First-principles data

zirconium dodecaboride (ZrB12) [Fm-3m, #225]
functional: OFR2
DOS near E_F (about ±0.4 eV): 0.101 states/eV per atom

Bi2Ca4O [I4/mmm, #139], +3.6% [001]/[100] shear strain
functional: DD-r²SCANH
calculated E_g: 1.55 eV